DFT results

Within r²SCAN+rVV10, the band of the Si-O stretch of OH bonded to Si (mixed with the motion of the slab's own bonds; the higher in wavenumber of 2 such; one mode per cell) at the reacting site before the step O-H* + O-HfCl3* → (O)2HfCl2* + HCl (earlier: HfCl4 binds at O-H and loses Cl as HCl) on amorphous SiO2 with 4.1 OH per nm² (1.5 nm² cell) (remark: one small patch, and a learned potential made the glass) is found to have a mean length of the stretching bonds of 1.590 Å, a Cartesian force constant between the bond's two atoms (along the bond) of 32.8 eV/Å² and a share of the named motion in the band of 52 %.